With HSE06, we obtain for a sheet of WSeTe (remark: doubtful) a conduction band minimum below the vacuum level of 3.10 eV.
Calculations on 4H-ZnS (space group P63mc) (started as P63mc (form 1)) with r²SCAN yield a formation energy per atom of -0.98 eV atom⁻¹. Experimentally, ZnS (phase not stated) has a formation enthalpy of -206 kJ/mol (298 K).
Calculations on YBi2O4Cl (space group #123) (ε_[001] = +0.75%, uniaxial) with GGA-PBE yield a low-frequency dielectric constant of 30.2.
Calculations on PdCoOS (space group #160) (+2% (11-20) biaxial strain) with GGA-PBEsol yield a V/N of 12.8 Å³ per atom.
With r²SCAN, we obtain for yttrium titanium oxide (Y3TiO6) (space group #189) (-1% (0001) biaxial strain) a magnetic moment per atom of 0.09 μB/atom.
Calculations on BaSrSb4O12 (space group #10) with GGA-PBE yield a V/N of 15.8 Å³ per atom.
Calculations on Hf3ZrN2 (space group Amm2) (-2% biaxial strain in the (001) plane) with GGA-PBE yield a maximum distance from Hf to its first-shell neighbors of 2.259 Å and an out-of-plane strain normal to (001) of 1.257 %.
Calculations on a sheet of Bi3SbS6 with r²SCAN (remark: doubtful) yield a conduction band minimum below the vacuum level of 5.18 eV.
With MACE-MPA-0 (machine-learned potential), we obtain for Sr2ScTaO6 (space group C2/c) (+1.5% biaxial strain in the (001) plane, other dimensions held) a lowest zone-centre optic mode frequency (negative when imaginary) of -60.82 cm⁻¹.
With PW91, we obtain for cobalt nickel silicide (Co3NiSi8) (space group #65) (ε_[010] = +2%, uniaxial) an electronic density of states near the Fermi level (within about 0.4 eV) of 0.261 states/eV per atom.
With GGA-PBEsol, we obtain for Cd6S5Se (space group #156) (-0.8% (10-10) biaxial strain) a unit-cell parameter c of 20.11 Å, a crystal density of 5.062 g cm⁻³, an average nearest-neighbor distance of 2.523 Å, a shortest S–neighbor distance in the first coordination shell of 2.509 Å, a maximum distance from S to its first-shell neighbors of 2.523 Å and an out-of-plane strain normal to (10-10) of 0.913 %.
Calculations on Gd2Ni5B4 (space group C2/m) with PBE+U yield a magnetic moment per atom of 1.30 μB/atom.
Calculations on zirconium titanium silicide (ZrTiSi2) (space group #187) with LDA yield an electronic density of states near the Fermi level (within about 0.2 eV) of 0.211 states/eV per atom.
With GGA-PBEsol, we obtain for Ge2Si (space group #119) (+1% (110) biaxial strain) a hole effective mass (harmonic mean over directions) of 0.093 m₀, a strain energy E_s of 1.902 meV atom⁻¹ and a mean in-plane stress (negative in compression) of 1.379 GPa.
With GW (G0W0 from PBE), we obtain for zinc-blende SiGe (space group F-43m) (-1.6% biaxial strain in the (001) plane) a computed bandgap energy of 0.84 eV. As measured, Si0.5Ge0.5 (alloy, amorphous) has an optical gap of 1.45 eV (film, hydrogenated a-Si,Ge:H, about 50 at.% Ge, glow discharge, Tauc plot).
Calculations on ScBSe3 (space group I-4m2) (+1.5% biaxial strain in the (001) plane) with GGA-PBE yield a V/N of 21.1 Å³ per atom.